First-principles data

Formula  Symmetry  System  Method  Result  measured
trigonal ordered Sn₀.₂₅Ge₀.₇₅  P3m1, trigonal  neutral Sn antisite on the Ge site (Sn_Ge) (site 2 of 6), supercell of 32 atoms  hybrid DFT (HSE06)  computed HOMO-LUMO gap 0.068 eV  -
MgCdTe2  R3m  (11-20) surface, 9.2 Å film  DFT (PBEsol)  computed band gap Eg 1.90 eV  -
monoclinic MoW₆N₇  Cm, monoclinic  -  DFT (r2SCAN)  DOS near EF (about ±0.4 eV) 0.506 states/eV per atom  -
Sb2Se2Te  R-3m  under +3% of biaxial strain in the (0001) plane (on the ordered crystal's own axes)  PBE+D3  computed HOMO-LUMO gap 0.156 eV  -
K2NiF4-type ZrBa₂S₄  -  (100)-oriented surface, film 12.3 angstroms in thickness  HSE06@PBE  EA 3.20 eV  -
hexagonal ordered Mg₀.₅Cd₀.₅Se  P6₃mc, hexagonal  -  PET-OMAD-S (machine-learned potential)  V/N 27.2 Å3/atom  -
metallic silver  -  (0001) film, thickness ≈ 7 Å  r2SCAN+SOC  DOS near EF (about ±0.2 eV) 0.279 states/eV per atom  -
orthorhombic Al₃NiRu₂  Cmmm, orthorhombic  Au incorporated on the Ru sublattice (Au_Ru), 12.5% Au doping, +0.75% biaxial strain in the (001) plane  DFT (PBEsol)  lattice parameter a 4.130 angstrom; cell length b 12.43 angstrom; cell length c 3.006 angstrom; mean distance between the dopant and its 14 nearest neighbours 2.764 angstrom; lattice volume change on a per-atom basis 0.088 %  -
rhombohedral gallium monophosphide  R3̄m, rhombohedral  Ge incorporated on the Ga sublattice (Ge_Ga), on 1 of 26 sublattice sites  DFT (PBEsol)  computed largest energy gap near the Fermi level 0.606 eV; computed HOMO-LUMO gap 0.000 eV  undoped GaP (phase not stated): band gap 2.26 eV (indirect, approximate)
gamma-CuBr  F-43m  (110) surface, 4.0 Å film  DFT (PBEsol)  E_surf 0.13 J/m2  -
orthorhombic hafnium dioxide  Pca2₁, orthorhombic  (100)-oriented surface, film 7.8 angstroms in thickness  PET-OMAD-S (machine-learned potential)  E_surf 1.43 J/m2  -
trigonal SnGe₂SeTe₂  P3m1, trigonal  -  DFT (PBE)  elastic modulus C33 36.26 GPa; elastic modulus C44 24.53 GPa; polycrystalline Poisson's ratio ν (Hill average) 0.224; longitudinal wave velocity of the polycrystalline aggregate 3.260 km s⁻¹; speed of sound (shear waves, polycrystal) 1.943 km s⁻¹; Debye temperature from elastic constants 210.6 K  -